First-principles data

According to DFT (r2SCAN), an O atom (bonded to 2 In, 1 Ga and 1 Zn; 3.09 Å from the defect) at an O vacancy holding one H (charge +1; as H on metal; the missing O was bonded to 2 In and 1 Ga; nearest metals Ga at 1.8 Å, In at 2.3 Å, In at 2.7 Å, Zn at 3.2 Å and In at 3.5 Å) in low-density amorphous InGaZnO4 (4.75 g/cm³) (remark: not checked against measurements; a learned potential made the glass; without the cell's charged background, about 0.2 eV higher per unit of positive charge; with the core hole its sign may differ) has an O 1s XPS binding energy shift (initial-state approximation) referenced to the mean of all O sites in the defect-free film of 0.10 eV and an initial-state O 1s core-level binding energy shift relative to the same atom in the defect-free structure of 0.13 eV.